DFT results

compound	symmetry	case	method	remark	maximum zone-center phonon frequency (no LO-TO splitting) [cm^-1]
Ge<sub>2</sub>Si<sub>3</sub>C<sub>3</sub>	P3m1	-	PBEsol	without LO-TO splitting	799
PtCr<sub>5</sub>	Cmmm	-	PBEsol	doubtful; without LO-TO splitting	300
Ni<sub>5</sub>Mn	Cmmm	under +1.12% shear between [100] and [010]	MACE-MPA-0 (machine-learned potential)	without LO-TO splitting	250
AgSbF<sub>6</sub>	R-3	at a pressure of 12 GPa	PET-MAD-S 1.6 (machine-learned potential)	without LO-TO splitting	678
MgHg2ZnSe4	R3m	on the lattice of MgHg2ZnS4	PET-OMAD-S (machine-learned potential)	without LO-TO splitting	355
Ca2Ta2O7	Fd-3m	-3% uniaxial strain along [111]	PBEsol	without LO-TO splitting	941
α-SnSe	Pnma	uniaxial strain ∥ [100]: +1.6%	rVV10	without LO-TO splitting	170
SnZnRuTi	I-4m2	-	PET-OMAD-S (machine-learned potential)	without LO-TO splitting	249
CsRbOsO2F4	Cm	-	r2SCAN	without LO-TO splitting	951
Al<sub>2</sub>Ag<sub>2</sub>La	I4/mmm	at a pressure of 6 GPa	PBEsol	without LO-TO splitting	385
CaHSCl	P6<sub>3</sub>mc	with the lattice vectors of SrHSCl	PBEsol	without LO-TO splitting	2614
IrRu	Pm-3m	-	HSE06	doubtful; without LO-TO splitting	146